DFT results

Q: What does MACE-MPA-0+D3(BJ) (machine-learned potential) give for cubic K8 Se1 Te3 (Pm-3m)?
A: The K_0 is 13 GPa.

When ScRu2 (P63/mmc) is measured, the band gap is 0 eV (C14, a metal, no gap).
Task: estimate the r2SCAN meta-GGA result for hexagonal Laves phase ScRu2.
Answer: calculated bandgap 0.00 eV